Simulation summary

According to AM05, the ordered Hf0.5Ti0.5GeSi (110) surface [F222] (4.4-Å-thick slab) has a density of states within about 0.2 eV of the Fermi level of 0.598 states/eV per atom.
According to PBE, the RuCoAl4 (11-20) surface [R-3m] (8.1-Å-thick slab) has a density of states within about 0.2 eV of the Fermi level of 0.609 states/eV per atom.
According to PBEsol, the FeCoSi4 (001) surface [C2/m] (6.4-Å-thick slab) (remark: doubtful) has a density of states within about 0.2 eV of the Fermi level of 0.625 states/eV per atom.
According to r²SCAN, MnNbC2 [P63/mmc] has a density of states within about 0.2 eV of the Fermi level of 0.393 states/eV per atom.
At the PBE level, L1₁-ordered PtCu shows a density of states within about 0.2 eV of the Fermi level of 0.441 states/eV per atom and a mean Fermi velocity of 7.197 10⁵ m/s.
At the PBEsol level, a sheet of NbWMoS6 [Cm] (1 layer) shows a density of states within about 0.2 eV of the Fermi level of 0.370 states/eV per atom.
At the PBEsol level, the NbMo (110) surface [Pm-3m] (13.7-Å-thick slab) shows a density of states within about 0.2 eV of the Fermi level of 0.822 states/eV per atom.
At the rev-vdW-DF2 level, cobalt aluminide [R-3m] shows a density of states within about 0.2 eV of the Fermi level of 0.909 states/eV per atom, a mean Fermi velocity of 3.499 10⁵ m/s, a spin polarisation near the Fermi level of -19.79 % and a largest spin moment on one atom of 0.589 μB.
At the PBE level, the Zr2CoP (010) surface [P21/m] (3.6-Å-thick slab) shows a density of states within about 0.2 eV of the Fermi level of 1.011 states/eV per atom.
According to r²SCAN, the CoNiCu (11-20) surface [P3m1] (4.9-Å-thick slab) has a density of states within about 0.2 eV of the Fermi level of 0.842 states/eV per atom, a spin polarisation near the Fermi level of -59.03 % and a largest spin moment on one atom of 2.023 μB.
According to PW91, the (111) surface of L12 Ni3Mn [Pm-3m] (8.1 Å film) has a density of states within about 0.2 eV of the Fermi level of 1.028 states/eV per atom, a spin polarisation near the Fermi level of -21.04 % and a largest spin moment on one atom of 3.756 μB.
According to LDA, the NiAs-type chromium monotelluride (10-10) surface [P63/mmc] (7.0-Å-thick slab) has a density of states within about 0.2 eV of the Fermi level of 0.586 states/eV per atom, a spin polarisation near the Fermi level of 18.79 % and a largest spin moment on one atom of 3.746 μB.
According to r²SCAN, the TiPtSi2 (100) surface [Pmn21] (8.0-Å-thick slab) has a density of states within about 0.2 eV of the Fermi level of 0.433 states/eV per atom.
According to LDA, the (110) surface of Co2PdNi2 [I4mm] (7.1 Å film) has a density of states within about 0.2 eV of the Fermi level of 1.259 states/eV per atom, a spin polarisation near the Fermi level of -72.63 % and a largest spin moment on one atom of 1.894 μB.
According to LDA, the VW (010) surface [Cmmm] (8.8-Å-thick slab) has a density of states within about 0.2 eV of the Fermi level of 0.900 states/eV per atom.
According to optB88-vdW, Nb2AsP [Imm2] (remark: doubtful) has a density of states within about 0.2 eV of the Fermi level of 0.208 states/eV per atom and a mean Fermi velocity of 2.921 10⁵ m/s.
According to r²SCAN, the niobium dioxide (100) surface [C2/m] (6.1-Å-thick slab) has a density of states within about 0.2 eV of the Fermi level of 0.521 states/eV per atom.
According to LDA, the (001) surface of AgCuSn [I4/mmm] (18.9 Å film) has a density of states within about 0.2 eV of the Fermi level of 0.321 states/eV per atom.
At the r²SCAN level, the (100) surface of MoGe2 [Pnma] (9.5 Å film) shows a density of states within about 0.2 eV of the Fermi level of 0.520 states/eV per atom.
According to PBEsol, orthorhombic TaNi3 has a density of states within about 0.2 eV of the Fermi level of 0.609 states/eV per atom.
According to r²SCAN, the TiSiGe (110) surface [F222] (6.3-Å-thick slab) has a density of states within about 0.2 eV of the Fermi level of 0.457 states/eV per atom.
According to r²SCAN+rVV10, the (100) surface of PtNiAl2 [P21] (14.2 Å film) has a density of states within about 0.2 eV of the Fermi level of 0.271 states/eV per atom.
At the PBEsol level, the KHg2 (110) surface [Imma] (6.5-Å-thick slab) (remark: doubtful) shows a density of states within about 0.2 eV of the Fermi level of 0.532 states/eV per atom.
According to PBEsol, PtCoO2 [R-3m] (remark: doubtful) has a density of states within about 0.2 eV of the Fermi level of 0.196 states/eV per atom.
At the PBEsol level, TiNiSi2 [Pmmn] shows a density of states within about 0.2 eV of the Fermi level of 0.341 states/eV per atom.
According to PBEsol, the (11-20) surface of InAlCO [P3m1] (8.5 Å film) has a density of states within about 0.2 eV of the Fermi level of 0.154 states/eV per atom.
At the PBEsol level, the CoPdGe2 (100) surface [P21] (9.5-Å-thick slab) shows a density of states within about 0.2 eV of the Fermi level of 0.716 states/eV per atom.
At the PBE+D2 level, the B27 titanium monosilicide (100) surface (12.9-Å-thick slab) shows a density of states within about 0.2 eV of the Fermi level of 0.532 states/eV per atom.
According to PBE, orthorhombic platinum silicide [Pnma] has a density of states within about 0.2 eV of the Fermi level of 0.230 states/eV per atom.
At the WC level, the delta-Al3Ni2 (0001) surface (14.7-Å-thick slab) shows a density of states within about 0.2 eV of the Fermi level of 0.261 states/eV per atom.
According to PBE, the ordered NiGe0.5Si0.5 (100) surface [Pmn21] (8.5-Å-thick slab) has a density of states within about 0.2 eV of the Fermi level of 0.473 states/eV per atom.
At the PBEsol level, HfZrTiN3 [Imm2] shows a density of states within about 0.2 eV of the Fermi level of 0.373 states/eV per atom.